With r²SCAN, we obtain for Sc2RhPtGe2 (Pnma) a magnetization M of 0.00 μB/atom.
With r²SCAN+U, we obtain for CsFe2AuO5 (Pmma) a magnetization M of 0.00 μB/atom.
Calculations on Rb3SbS4 (I-43m) with r²SCAN yield a magnetization M of 0.00 μB/atom.
With r²SCAN, we obtain for KZnCrO3 (R3m) (remark: the magnetic order is undecided) a magnetization M of 0.50 μB/atom.
With r²SCAN, we obtain for SrSi2S5 (I-42d) a magnetization M of 0.00 μB/atom.
With PBE, we obtain for K2CrS2 (Immm) a magnetization M of 0.00 μB/atom.
Calculations on RaBa2Sb2 (P-3m1) with r²SCAN yield a magnetization M of 0.00 μB/atom.
Calculations on Ni2RuSe6 (P21/c) with r²SCAN yield a magnetization M of 0.00 μB/atom.
With r²SCAN, we obtain for Li3Mn4As4 (P-42m) a magnetization M of 0.82 μB/atom.
Calculations on CaPbCr2O6 (Imm2) with r²SCAN yield a magnetization M of 0.00 μB/atom.
With r²SCAN+U, we obtain for Na3UF7 (P4_1) (remark: the magnetic order is undecided) a magnetization M of 0.18 μB/atom.
Calculations on LuPtGe (P-6m2) with r²SCAN yield a magnetization M of 0.00 μB/atom.